First-principles data

r2SCAN+rVV10 run on ZnCd2S2Se (Cm, monoclinic), neutral Cd on the Zn site (site 1 of 2), 24-atom cell, from the pure elements (remark: doubtful: it includes the strain energy of another functional's geometry) finished: defect formation energy = 0.15 eV
r2SCAN+D3(BJ) run on Zn7CdSe2Te6 (Pmm2, orthorhombic), neutral Zn vacancy defect (site 5 of 5), 32-atom cell, from the pure elements finished: defect formation energy = 2.73 eV
r2SCAN run on VNb3Ta4C8 (P2/m, monoclinic), neutral vanadium on the Nb site (site 1 of 2), 32-atom cell, from the pure elements finished: defect formation energy = 0.51 eV
PET-MAD-S 1.6 (machine-learned potential) run on CdNaSb (P4/nmm, tetragonal), neutral Cd on the Sb site, 24-atom cell, from the pure elements finished: defect formation energy = 1.61 eV
PET-OMAD-S+D3(BJ) (machine-learned potential) run on Hf2SnSe6, neutral Se-on-Sn antisite in a sheet, 36-atom cell, from the pure elements finished: defect formation energy = 1.41 eV
r2SCAN run on Pd5PtSr4P6 (Immm, orthorhombic), neutral P self-interstitial, 32-atom cell, from the pure elements finished: defect formation energy = 2.60 eV
r2SCAN run on In2GeSiO7 (Cm, monoclinic), neutral Si vacancy defect, 44-atom cell, from the pure elements finished: defect formation energy = 13.71 eV
r2SCAN run on Sn4CrSe8 (R-3m, rhombohedral), neutral B interstitial, 26-atom cell, from the pure elements finished: defect formation energy = 1.17 eV
r2SCAN run on GaZnIr (P-62m, hexagonal), neutral Zn vacancy defect, 27-atom cell, from the pure elements finished: defect formation energy = 1.45 eV
HSE06 run on Na3LuCl6 (R-3), neutral Cl interstitial, 30-atom cell, from the pure elements (remark: doubtful: it includes the strain energy of another functional's geometry) finished: defect formation energy = 0.98 eV
PBEsol run on Fe8TiSc3 (R3m, rhombohedral), neutral Fe vacancy defect (site 4 of 4), 36-atom cell, from the pure elements (remark: doubtful) finished: defect formation energy = 2.63 eV
PBEsol run on La2O (P4/mmm), neutral La vacancy (14-fold site), 24-atom cell, La-rich finished: defect formation energy = 2.03 eV